## monoclinic Na$_{2}$Ce$_{2}$NpS$_{6}$ [C2/m]
r²SCAN+rVV10 results
m$_{h}$* along b: 15 mₑ
hole effective mass m$_{h}$* at 2° from [100]: 17 mₑ

## monoclinic Y$_{2}$NiAu [P2$_{1}$/m]
r²SCAN results
ΔE$_{f}$: -0.6 eV per atom

## tetragonal SrTiPt$_{2}$Al [I$\bar{4}$m2]
r²SCAN results
imaginary part of the dielectric constant due to interband transitions at 3 eV: 11
imaginary part of the dielectric constant due to interband transitions at 5 eV: 7.8

## HfTi3Mn8 [P3m1]
r²SCAN results
EFG tensor eigenvalue V$_{zz}$ for Hf: -5.55 ×10²¹ V/m²
quadrupole asymmetry parameter for hafnium: 0.13
magnitude of C$_{Q}$(Hf): 452 MHz
highest pure quadrupole resonance frequency of hafnium: 96.7 MHz

## tetragonal MnNi$_{2}$Rh [P4/mmm]
r²SCAN results
Mn 3d partial density of states at the Fermi level per eV per Mn atom: 0.66
Ni 3d partial density of states at the Fermi level per eV per Ni atom: 0.83
Rh 4d partial density of states at the Fermi level per eV per Rh atom: 1.20

## BaAg2SiF8 [P2/m]
HSE results
theoretical smallest valence-to-conduction band separation at the same k-point: 4.21 eV
theoretical electronic band gap E$_{g}$ with SOC included: 4.16 eV

## hexagonal Sc$_{10}$RuZn$_{3}$ [P6$_{3}$/mmc]
r²SCAN results
theoretical density: 4.20 g cm⁻³

## orthorhombic Y$_{3}$Co$_{3}$Al [Cmcm]
r²SCAN results
remark: metallic, and in good metals electrons carry most of the heat
B/G ratio: 2.67
longitudinal elastic wave velocity (v$_{l}$): 4.60 km/s
S-wave velocity V$_{S}$: 2.30 km/s
v$_{m}$: 2.58 km/s
T$_{D}$: 285 K
κ$_{L}$,min: 0.71 W/m-K

## Rb3NpSb2Te6 [C2/m]
r²SCAN+rVV10 results
volume per atom: 38 Å³/atom

## orthorhombic CuAlZrS$_{4}$ [Imma]
r²SCAN results
effective mass of electrons: 0.24 mₑ

## tetragonal Ca$_{2}$Ni$_{4}$GaP$_{3}$ [P$\bar{4}$m2]
r²SCAN results
centroid of the occupied P 3p PDOS (E$_{F}$ = 0): -4.34 eV

## orthorhombic Ba$_{3}$Mg$_{9}$Zn$_{2}$ [Immm]
r²SCAN results
ΔE$_{f}$: 0.0 eV per atom

## GdCuPb [P63/mmc]
r²SCAN results
electron occupation of the 6s subshell per lead atom: 1.5
centroid of the occupied Pb 6s PDOS (E$_{F}$ = 0): -9.25 eV
electron occupation of the 6p subshell per lead atom: 3.3
centroid of the occupied Pb 6p PDOS (E$_{F}$ = 0): -2.39 eV

## Y4FeAu [C2/c]
r²SCAN results
Y 4d partial density of states at the Fermi level per eV per Y atom: 0.72
Fe 3d partial density of states at the Fermi level per eV per Fe atom: 0.65
Au 5d partial density of states at the Fermi level per eV per Au atom: 0.061

## orthorhombic LuAlB$_{4}$ [Pbam]
r²SCAN results
real relative permittivity (n² − k²) at 633 nm: -0.80
imaginary relative permittivity (2nk) at 633 nm: 10

## orthorhombic Ru$_{5}$Pt [Amm2]
r²SCAN results
smallest ruthenium–ruthenium separation d$_{min}$: 2.62 Å
minimum ruthenium–platinum bond distance d$_{min}$: 2.68 Å

## tetragonal Ba$_{2}$SrFe$_{2}$O$_{6}$ [I4/mmm]
r²SCAN+U results
effective mass of conduction electrons within the a–b plane: 1.2 mₑ
m$_{e}$*[001]: 1.8 mₑ

## orthorhombic MgFeB$_{4}$ [Pbam]
r²SCAN results
volume per atom: 8 Å³/atom

## orthorhombic cerium scandate [Pnma]
HSE results
theoretical bandgap energy: 3.6 eV
expt.: band gap 2.91 eV

## rhombohedral La$_{3}$YAl$_{8}$ [R3m]
r²SCAN results
average Bader volume of La: 23.4 Å^3
average Bader volume of Y: 17.6 Å^3
average Bader volume of Al: 21.8 Å^3

## monoclinic MgAg$_{4}$Ga$_{3}$ [C2/m]
r²SCAN results
remark: metallic, and in good metals electrons carry most of the heat
B/G ratio: 3.97
longitudinal elastic wave velocity (v$_{l}$): 3.68 km/s
S-wave velocity V$_{S}$: 1.60 km/s
v$_{m}$: 1.80 km/s
T$_{D}$: 208 K
κ$_{L}$,min: 0.57 W/m-K

## tetragonal ScNi$_{2}$Cu [I4/mmm]
r²SCAN results
electron occupation of the 3d subshell per scandium atom: 2.1
centroid of the occupied Sc 3d PDOS (E$_{F}$ = 0): -2.46 eV
electron occupation of the 3d subshell per nickel atom: 8.9
centroid of the occupied Ni 3d PDOS (E$_{F}$ = 0): -1.64 eV
electron occupation of the 3d subshell per copper atom: 9.7
centroid of the occupied Cu 3d PDOS (E$_{F}$ = 0): -3.08 eV

## tetragonal ordered Mg$_{2.5}$Zn$_{0.5}$In$_{2}$ [P4/mmm]
r²SCAN results
mean atoms-in-molecules (AIM) charge on Mg: 1.44 e
mean atoms-in-molecules (AIM) charge on Zn: -1.80 e
mean atoms-in-molecules (AIM) charge on In: -1.35 e

## orthorhombic MnRhCu$_{14}$ [Amm2]
r²SCAN results
volume per atom: 12 Å³/atom